DFT results

With N12-SX, we obtain for Sc3In3Ga2N8 (#10) a computed maximum bandgap in the neighbourhood of the Fermi energy of 2.433 eV and a computed energy gap between occupied and unoccupied states of 2.433 eV.

Calculations on the neutral Th vacancy (V_Th) in BaThP2O8 (#15) (48 atoms per supercell) with PBEsol yield a computed maximum bandgap in the neighbourhood of the Fermi energy of 4.932 eV and a computed energy gap between occupied and unoccupied states of 0.000 eV.

Calculations on HgZn2SeTe2 (#156) with HSE06 yield a computed maximum bandgap in the neighbourhood of the Fermi energy of 0.466 eV and a computed energy gap between occupied and unoccupied states of 0.466 eV.

Calculations on the neutral Cd vacancy (V_Cd) (next to 2 S and 2 Te) in CdHgSTe (#6) (24 atoms per supercell) with HSE06 (remark: doubtful: the run may have ended in a false, metastable or unconverged electronic or spin state) yield a computed maximum bandgap in the neighbourhood of the Fermi energy of 0.674 eV and a computed energy gap between occupied and unoccupied states of 0.000 eV.

With HSE06, we obtain for Pb3SnS3Se (#160) a computed maximum bandgap in the neighbourhood of the Fermi energy of 0.567 eV and a computed energy gap between occupied and unoccupied states of 0.567 eV.

Calculations on a neutral Te-on-Se antisite defect (Te_Se) in SrAg2SeTe (#156) (30 atoms per supercell) with TPSSh yield a computed maximum bandgap in the neighbourhood of the Fermi energy of 1.116 eV and a computed energy gap between occupied and unoccupied states of 1.116 eV.

With HSE06, we obtain for ordered Sc0.5In0.5N (#26) a computed maximum bandgap in the neighbourhood of the Fermi energy of 2.804 eV and a computed energy gap between occupied and unoccupied states of 2.804 eV.

With HSE06, we obtain for S-site Cl (Cl_S) (5-fold site) in LaAuS2 (#57) (1 of 16 replaced) a computed maximum bandgap in the neighbourhood of the Fermi energy of 1.909 eV and a computed energy gap between occupied and unoccupied states of 0.000 eV.